DFT results

Crystal & Space group & Case & Functional & Remark & Result \\
\hline
amorphous In-Ga oxide (In:Ga = 1:1) & - & H atom (neighbours Ga at 1.64 Å (which has 3 O), In at 2.02 Å (5 O); nearest O at 2.52 and 2.60 Å; H at 2.21 Å) at an O vacancy holding two H (charge 0; as two H on metals; the missing O was bonded to 1 In and 2 Ga; nearest metals Ga at 1.9 Å, Ga at 2.0 Å, In at 2.2 Å, In at 3.5 Å and Ga at 3.7 Å) & DFT-r2SCAN & such values missed their lab check, which had only other elements; a learned potential made the glass & quadrupolar coupling C_Q(²H) 0.081 MHz; quadrupolar asymmetry 0.08 \\
amorphous phase of In-Ga-Zn-O with 2:1:1 cation stoichiometry & - & Ga atom (bonded to 4 O at 1.81 to 1.88 Å), non-defective cell, melt-quench realization 1 & LAK on r2SCAN geometries & such values missed their lab check; a learned potential made the glass & ⁷¹Ga quadrupolar coupling constant C_Q 11.5 MHz \\
F-covered monoclinic HfO$_{2}$(-111), 18.3 F atoms/nm² & - & reaction Hf* + 4 F* + PMe3(g) → Hf vacancy + HfF4(PMe3)(g) at a top Hf atom (originally bonded to already come out onto the surface, 6.3 Å from its site, and has 6 F), after surface restructuring, in a cell of 1.31 nm² & HSE06-D3(BJ)//r2SCAN+rVV10 & not checked against measurements; the surface has many rebuilt forms, and lower ones may exist; the surface is metastable, as it has a lower form & overall reaction energy per atom removed 1.67 eV \\
shorted MIM capacitor with a wurtzite Al$_{0.67}$Sc$_{0.33}$N(0001) dielectric and Pt(111) electrodes & - & 8 cation planes thick, ordered alloy with zigzag chains of the rarer cation, fcc Pt strained to fit the film, abrupt single-domain model, with 1/3 H added for each outermost cation at its top interface, polarized toward the top interface & PBEsol on r2SCAN+rVV10 geometries & not checked against measurements & change in electron barrier height at the top interface relative to the stoichiometric interface -0.07 eV \\
substitutional nitrogen impurity (N_O) in amorphous In-Ga-Zn-O of composition In:Ga:Zn = 1:4:1 & - & oxygen position formerly bound to gallium at 1.82, 2.03 and 2.18 Å and indium at 2.34 Å, Fermi level at the bottom of the conduction band, relative to half a molecule each of N$_{2}$ and O$_{2}$ & DD-PBE0 & a learned potential made the glass; not checked against measurements, and a related check on crystals missed; one site in one model & formation energy of the defect in the +1 charge state 6.77 eV; formation energy of the defect in the -1 charge state 2.85 eV \\
the Σ21 (541)[-111] symmetric tilt grain boundary in rock-salt TiN & - & - & DFT-r2SCAN & not checked against measurements & grain-boundary energy γ$_{GB}$ 2.401 J m⁻²; V$_{exc}$ per unit area 0.48 angstrom \\
NiF/δ-Ni$_{2}$Si(100) (Ni-terminated, axes b < a < c) & - & - & rev-vdW-DF2 & - & total net Bader charge summed over the adsorbate atoms -0.52 e; adsorption-induced work function shift Δφ for a surface area of 1.05 nm² per adsorbate 0.30 eV; wavenumber of the stiffest harmonic adsorbate mode 421 cm⁻¹ \\
reaction Ru(EtCp)* + O* → Ru* + cyclo[C(CH2CH3)CHCH(O)CHCH]* on Ru(10-11) & - & - & RPBE//rev-vdW-DF2 & the path may rise further; only an estimate, as no saddle converged & ΔE‡ from the separately adsorbed reactants 2.46 eV \\
rutile TiO$_{2}$ supercell (8 formula units) with 1 In and 1 Sb substituting for Ti atoms & - & single-domain Cm phase, lowest-energy configuration sampled, clamped at its stress-free lattice, 0 K, parent rutile axes ordered a ≤ b & DFT (LDA) & the same calculation in r2SCAN+rVV10 missed its lab check; the cell is polar, so this may be a frozen ferroelectric's response; undoped rutile TiO2 comes out much too soft & minimum eigenvalue of the total (electronic + ionic) dielectric tensor 70.3; intermediate principal component of the diagonalized static dielectric tensor 85.1; maximum static dielectric eigenvalue ε$_{max}$ 126 \\
amorphous indium gallium oxide with an atomic In:Ga ratio of 1:2 & - & In atom (with a share of the trapped electrons; neighbours O at 2.13, 2.21, 2.27 and 2.57 Å; nearest metal In at 3.15 Å; 2.41 Å from the defect) at interstitial H (charge -1; as a hydroxyl; nearest metals In at 2.4 Å, In at 2.7 Å, In at 2.7 Å, In at 2.8 Å and In at 3.0 Å) & LAK on r2SCAN geometries & such values missed their lab check, which had only other elements; a learned potential made the glass; it may ionize in a larger cell; metals trap two of the electrons, and in HSE06 such forms are almost never as stable as charge +1; includes a lasting rearrangement of the glass & QCC C_Q for In-115 315 MHz; quadrupolar asymmetry 0.43 \\
Rh(C2H5)F3 adsorbed on Al/Rh-terminated RhAl(110) & - & - & rev-vdW-DF2 & - & shortest adsorbate-surface Rh-Rh bond length 2.52 angstrom; nearest-neighbour Rh_ads–Al_surf distance 3.16 angstrom; nearest-neighbour F_ads–Al_surf distance 1.76 angstrom; Rh–C bond length in the adsorbate 1.99 angstrom; intramolecular C–C bond length of the adsorbed species 1.51 angstrom; d$_{max}$(Rh-F) within the adsorbate 2.33 angstrom \\
amorphous SiO2 with 4.1 OH per nm² & - & etch step (*O)Si(OH)3 + HCOOH(g) → *OH + Si(OCHO)(OH)3(g) (HCOOH breaking the last Si-O back bond; once the site has reacted with 2 H2O), at the Si that starts bonded to O at 1.61, O at 1.61, O at 1.63 and O at 1.65 Å, whose 1.63 Å bond breaks, 1.45 nm² cell & r2SCAN+rVV10 & one patch of a glass that a learned potential made; one site of one small amorphous model; the surface is metastable, as it has a lower form; charges from the smooth valence density & partial charge (Bader) on the reacting silicon at the transition state 3.23 e; partial charge (Bader) on the reacting hydrogen at the transition state 0.67 e \\
gas-phase electron-impact dissociative ionization e + GeCl$_{2}$(NH$_{2}$) → GeCl$_{2}$⁺ + NH$_{2}$ + 2e & - & - & ωB97M-V//ωB97X-D3(BJ) & not checked against measurements & 0 K thermochemical limit for the reaction 11.70 eV \\
substrate-free 1L 2H-WSe$_{2}$ with one Ge adatom & - & - & DFT-HSE06 & - & lowest-energy charge state for a mid-gap Fermi level 0.00 e; maximum stable defect charge q$_{max}$ 1 e; lower end of the range of stable charges 0.00 e \\
gas-phase reaction Zn(CF3)Cl → Zn(CF3) + Cl & - & - & ωB97M(2)//PBE0-D3(BJ) & - & bond dissociation energy at 298 K (as an enthalpy) 440.6 kJ mol⁻¹ \\
substitutional fluorine impurity (F_O) in amorphous In-Ga-Zn-O of composition In:Ga:Zn = 1:3:6 & - & fourfold oxygen site, bonds of 1.92 and 1.97 Å to Zn, 2.03 Å to Ga and 2.23 Å to In before defect formation & DD-PBE0 & a learned potential made the glass; not checked against measurements; one site in one model; the ion has left its site, so it's more like an interstitial near a neutral vacancy; a lower form of another sort isn't counted & transition level ε(+1/-1) measured down from the CBM 0.07 eV \\
bare Rh(111) surface & - & O atom (in O3Ru; bonded to Ru) of reacted RuO4 (split into O3Ru (on Rh) and O (on Rh)), areal coverage of 1.01 per square nanometer & RPBE ΔSCF on r2SCAN+rVV10 geometries & not checked against measurements; other products may be lower & ΔBE(O 1s) vs. O bonded to Ru in RuO$_{4}$(g) (adsorbate-free surface work function Φ added) -4.84 eV \\
amorphous InGaZnO4 of low density (5.24 g/cm³) & - & O atom (bonded to 3 In and 1 Ga at 1.91 to 2.51 Å), defect-free, quenched sample 2 & DFT-r2SCAN & such values missed their lab check; a learned potential made the glass & ¹⁷O quadrupolar coupling constant C_Q 3.34 MHz; quadrupolar asymmetry 0.20 \\
reaction [TiO(H$_{2}$O)$_{5}$]²⁺ + H$_{4}$SiO$_{4}$ ⇌ [Ti(H$_{3}$SiO$_{4}$)(OH)(H$_{2}$O)$_{4}$]²⁺ + H$_{2}$O in aqueous solution & - & ligand, in any protonation state: silicate & ωB97M-V/SMD//B3LYP-D4 with no outer waters & not checked against measurements, and ωB97M-V/SMD's mean absolute error on binding constants is 8.1 log units & log10(K$_{eq}$) at T = 25 °C -0.6; ΔG°_rxn(25 °C) 3.4 kJ mol⁻¹ \\
amorphous In-Ga-Zn oxide (In:Ga:Zn = 2:2:1) & - & O atom (bonded to 1 In, 1 Ga and 1 Zn; 3.05 Å from the defect) at interstitial H (charge +1; as a hydroxyl; nearest metals In at 2.6 Å, In at 2.8 Å, In at 2.9 Å, In at 3.0 Å and Ga at 3.1 Å) & DFT-r2SCAN & not checked against measurements; a learned potential made the glass; without the cell's charged background, about 0.2 eV higher per unit of positive charge; with the core hole its sign may differ & O 1s binding energy shift in the initial-state approximation, relative to the O mean in the pristine film 0.20 eV; defect-induced initial-state shift in the O 1s binding energy of the same atom 0.15 eV \\
hcp Ru(11-20) under a thin melt-quenched TaN layer & - & layer of 45 atoms per nm², mean of 2 samples, 80 Å² surface cell & DFT-r2SCAN & not checked against measurements; a learned potential made the layer & share of surface-reflected electrons that conserve k∥ 0.60; interband reflection probability of electrons 0.49 \\
zinc-blende BP & F-43m & Mo on B's site, charge -1, no free-carrier scattering, 1e20 defects/cm³ & r2SCAN + T-matrix and Boltzmann transport & this method missed its lab check on dopants that give free carriers & κ$_{L}$ (300 K, boundary MFP 20 nm) 25.4 W/(m·K); κ$_{L}$ (300 K, boundary MFP 100 nm) 52.7 W/(m·K); κ$_{L}$ (300 K, boundary MFP 1000 nm) 81.7 W/(m·K) \\
amorphous Al$_{2}$O$_{3}$ capacitor with TiN(001) electrodes and 5.2 excess O atoms per nm² & - & Ti atom (bonded to 1 H at 1.98 Å and 5 N at 2.02 to 2.17 Å; bonded to the added H; in the electrode's outer plane) at H on O's site (1.8 Å into the amorphous Al2O3 from the electrode's outer plane) in a stack & r2SCAN ΔSCF & atoms' shifts narrowly missed their lab check; one small model of the interface; the stack has a lower, rebuilt form & Ti 2p3/2 BE (vs. E$_{F}$, calibrated to one measured line) 455.44 eV; Ti 2p core-level shift (CLS) referenced to the mean binding energy within the electrode in the absence of the defect 0.40 eV \\
the aqueous cleavage of the P-O bond of PO(OH)2-OSi(OH)3 (a cluster model of phosphosilicate glass) by water (helped by H3PO4) & - & 3 further explicit waters, etchant at 1 mol/L, associative path & ωB97M-V/C-PCM//B3LYP-D4 & this method missed its lab check & overall free-energy barrier ΔG‡ (25 °C, largest climb from the reactants or any earlier minimum) 98.7 kJ mol⁻¹; log₁₀(k$_{TST}$/s⁻¹) per bond (25 °C, [etchant] = 1 M) -4.5 \\